DFT results

H2O on the bare tungsten (110) surface, undissociated, 0.88 molecules/nm²; rev-vdW-DF2; shortest bond length between an O atom of the adsorbate and an W atom of the surface 2.29 Å